Ba$_2$Au$_2$Zn (space group C2/m) was studied in HSE03, where its cell volume per atom equals 31.2 Å3/atom.
RhPdO$_2$ delafossite (-2.4% uniaxial strain along [0001]) was studied in PBEsol+DMFT, where its max. long-lived d moment (PM state) equals 0.081 Bohr magnetons, its largest unscreened (instantaneous) d-shell local moment equals 1.037 Bohr magnetons and its QP mass enhancement equals 1.261.
UIrGa5 (space group P4/mmm) (+0.5% uniaxial strain along [100]) was studied in r²SCAN (remark: without LO-TO splitting), where its highest Γ-point phonon frequency equals 245 cm⁻¹.
LiAuH2S2 (space group Pm) was studied in GGA-PBEsol (remark: doubtful), where its unit-cell edge length b equals 4.277 Å.
Pb$_2$CdSnS$_4$ (space group R$\bar{3}$m) was studied in SevenNet-l3i5 (machine-learned potential) (remark: without LO-TO splitting), where its highest Γ-point phonon frequency equals 251 cm⁻¹.
AgCu2In5 (space group Cm) (-2.4% biaxial strain in the (001) plane) was studied in HSE, where its cell volume per atom equals 20.6 Å3/atom.
Ru$_8$Co (space group I4/mmm) was studied in r²SCAN, where its density ρ equals 11.52 g/cm³, its mean nearest-neighbour distance equals 2.621 Å, its a equals 9.557 Å, its unit-cell parameter c equals 2.739 Å and its ⟨d$_{NN}$⟩ (Ru site, 8-fold coordination) equals 2.640 Å.
PbSiGe$_2$ (space group Pmm2) was studied in MACE-MPA-0 (machine-learned potential), where its incompressibility equals 47 GPa.
Within r2SCAN0, Hf2SnSSe5 (space group P3m1) (+1% biaxial strain in the (0001) plane) is found to have a calculated band-gap energy of 2.06 eV.
Within GGA-PBEsol, Cd5SSeTe3 (space group R3m) is found to have a formation energy per atom of -0.43 eV/atom.
Within vdW-DF3-opt1, Ta$_2$NbWCo$_8$ (space group P$\bar{4}$m2) is found to have a cell volume per atom of 12.1 Å3/atom.
Ba$_3$SrGe$_2$O$_6$ (space group P$\bar{3}$m1) (-2% biaxial strain in the (10-10) plane) was studied in HSE (remark: doubtful), where its average electron effective mass equals 1.16 m₀.
Pb$_2$SnTi$_3$O$_9$ (space group P4/mmm) (at 2 GPa) was studied in HSE, where its calculated lowest direct band-gap energy E$_{dir}$ equals 2.342 eV.
MoZrSeTe$_3$ (space group P3m1) (+2.25% shear strain between [11-20] and [0001]) was studied in HSE, where its calculated band-gap energy equals 0.00 eV.
FePt3Ni8 (space group P2/m) (-3% biaxial strain in the (100) plane) was studied in GGA-PBEsol, where its a equals 5.212 Å, its unit-cell edge length b equals 3.498 Å, its unit-cell parameter c equals 8.074 Å, its density ρ equals 13.49 g/cm³, its mean nearest-neighbour distance equals 2.479 Å and its minimum first-shell distance around Pt equals 2.479 Å.
C12H12Cl4AgN2 (space group P-1) was studied in rVV10 (remark: doubtful: a missing or small moment may come from starting with too little spin, or none), where its mean density of states in a window of roughly ±0.4 eV centred on E$_F$ equals 0.080 states/eV per atom.